Co6Si2B (space group P-62m) | r²SCAN | bulk resistivity times mean free path along the axis where the product is largest 109 ×10⁻¹⁶ Ω m²
orthorhombic H2NaNpO4 (space group P2_12_12_1) | r2SCAN+U | H 1s electron count per atom (filled states) 0.3 | mean energy of the filled hydrogen 1s states measured from the valence band edge -6.16 eV
monoclinic F6K3Pu (space group P2_1/c) | r2SCAN+U | distance between the nearest plutonium and fluorine atoms 2.27 Å | distance between the nearest potassium and fluorine atoms 2.57 Å
rhombohedral CaHg2O6Te (space group R-3) | r²SCAN | V/N 13.4 Å^3/atom
tetragonal Ni5TiZn2 (space group I4/mmm) | r²SCAN | ωp 3.17 eV | r.m.s. Fermi speed 2.58 ×10⁵ m/s | electrical resistivity times electron MFP 14.0 ×10⁻¹⁶ Ω m² | lowest Drude plasma frequency 3.02 eV | largest principal value of ωp 3.46 eV | ρλ product along the best axis 13.9 ×10⁻¹⁶ Ω m²
orthorhombic Ca3Li2N6 (space group Pmma) | HSE | calculated energy band gap 0.00 eV
orthorhombic CoPd2 (space group Immm) | r²SCAN | average interband ε₂ between 800 and 2500 nm 34
C16H22N4NiO10S2 (space group P-1) | r2SCAN+rVV10 | C 2p electron count per atom (filled states) 2.8 | mean energy of the filled carbon 2p states measured from the valence band edge -5.15 eV | O 2p electron count per atom (filled states) 4.9 | mean energy of the filled oxygen 2p states measured from the valence band edge -4.43 eV | S 3p electron count per atom (filled states) 1.4 | mean energy of the filled sulfur 3p states measured from the valence band edge -7.49 eV
triclinic CoFe2O24P6V3 (space group P1) | r2SCAN+U | V/N 12.0 Å^3/atom
orthorhombic AlAuTiZn (space group Pmmm) | r²SCAN | optical dielectric constant (real part, 633 nm) -1.4 | optical dielectric constant (imaginary part, 633 nm) 15
cubic CrMn2V (space group Fm-3m) | r²SCAN | optical dielectric constant (real part, 633 nm) 9.2 | optical dielectric constant (imaginary part, 633 nm) 23
monoclinic NbTe8Ti4 (space group C2/m) | r2SCAN+rVV10 | density of states at the Fermi energy including spin-orbit interaction 0.39 per eV per atom
monoclinic BiF3IRb (space group C2/m) | r²SCAN | average Bader charge of Rb 0.91 e | average Bader charge of Bi 2.03 e | average Bader charge of I -0.65 e | average Bader charge of F -0.76 e
orthorhombic CaMn2O4 (space group Cmcm) | HSE | size of the largest magnetic moment inside any manganese atomic sphere 3.30 Bohr magnetons | size of the largest magnetic moment inside any oxygen atomic sphere 0.11 Bohr magnetons; vs measured: CaMn2O4 (orthorhombic, Pbcm): ordered moment = 3.6 μB (for Mn, 4.2 K)
triclinic Al2Os3Si3 (space group P-1) | r²SCAN | distance between the nearest osmium and silicon atoms 2.34 Å | distance between the nearest osmium and aluminum atoms 2.49 Å
YCrRh4Ga2 (space group P4/mmm) | r²SCAN | avg. Bader vol. (Y) 12.5 Å³ | avg. Bader vol. (Cr) 10.0 Å³ | avg. Bader vol. (Rh) 17.9 Å³ | avg. Bader vol. (Ga) 12.9 Å³
tetragonal AlLaPtSi2 (space group I4mm) | r²SCAN | avg. Bader vol. (La) 21.2 Å³ | avg. Bader vol. (Pt) 27.1 Å³ | avg. Bader vol. (Al) 9.1 Å³ | avg. Bader vol. (Si) 18.9 Å³
tetragonal O6P4S4 (space group I-4c2) | r2SCAN+rVV10 | shear modulus 6.5 GPa | Young's modulus E 16.1 GPa | Poisson ratio 0.24 | crystal density 2.18 g cm⁻³ | modulus of hydrostatic compression 10.2 GPa | universal elastic anisotropy index 0.15
monoclinic Be2Mn3Si4 (space group C2/c) | r²SCAN | density of states at the Fermi level 0.15 per eV per atom
rhombohedral FeLaSi2 (space group R-3m) | r²SCAN | bulk resistivity times mean free path along the axis where the product is largest 36.4 ×10⁻¹⁶ Ω m²
rhombohedral Cu2I6Tc (space group R-3) | HSE | calculated minimum direct energy gap 1.23 eV
rhombohedral HfS3Sr (space group R3c) | r²SCAN | average Bader charge of Sr 1.59 e | average Bader charge of Hf 2.27 e | average Bader charge of S -1.29 e
ScHf3Zr3N8 (space group R-3m) | r²SCAN | Im ε_inter at ħω = 3 eV 4.6 | Im ε_inter at ħω = 5 eV 5.4
orthorhombic AgAl4IrY2 (space group Amm2) | r²SCAN | bulk modulus 95 GPa
orthorhombic NbTa5 (space group Cmmm) | r²SCAN (remark: metallic, and in good metals electrons carry most of the heat) | Pugh's ratio B/G 3.21 | longitudinal sound velocity 4.28 km s⁻¹ | transverse sound velocity 2.01 km s⁻¹ | mean sound velocity vm 2.26 km s⁻¹ | Debye temperature TD 257 K | amorphous limit of the lattice thermal conductivity 0.67 W m-1 K-1
monoclinic BiLuO4 (space group P2_1/c) | r²SCAN (remark: elastically unstable) | elastic constant C11 185 GPa | elastic constant C12 61.1 GPa | elastic constant C13 55.8 GPa | elastic constant C22 254 GPa | elastic constant C23 64.4 GPa | elastic constant C33 227 GPa
trigonal GdO6PdSb (space group P312) | r2SCAN shifted to the HSE06 gap | static refractive index n(0) 2.19 | ε_inf 4.81 | index of refraction n for 589 nm light 2.28 | birefringence in the long-wavelength limit 0.141 | birefringence value (Δn) at λ = 589 nm 0.167 | Abbe number 18
HfZrInC (space group P-3m1) | r²SCAN | density of states at the Fermi energy including spin-orbit interaction 0.25 per eV per atom
monoclinic BiGeTe2Y4 (space group P2/m) | r2SCAN+rVV10 | reflectance at 450 nm 32 % | reflectance at 550 nm 38 % | reflectance at 633 nm 38 % | reflectance at 650 nm 38 %
tetragonal AsNa2RbS4 (space group I-42m) | r2SCAN+rVV10 | formation enthalpy -0.97 eV/atom
orthorhombic BPdPt (space group Pmn2_1) | r²SCAN | shear modulus 51.9 GPa | Young's modulus E 144 GPa | Poisson ratio 0.38 | crystal density 13.4 g cm⁻³ | modulus of hydrostatic compression 204 GPa | universal elastic anisotropy index 1.7
monoclinic Ba4RhSe (space group C2/m) | r2SCAN+rVV10 (remark: metallic, and in good metals electrons carry most of the heat) | Pugh's ratio B/G 2.12 | longitudinal sound velocity 2.19 km s⁻¹ | transverse sound velocity 1.18 km s⁻¹ | mean sound velocity vm 1.32 km s⁻¹ | Debye temperature TD 110 K | amorphous limit of the lattice thermal conductivity 0.20 W m-1 K-1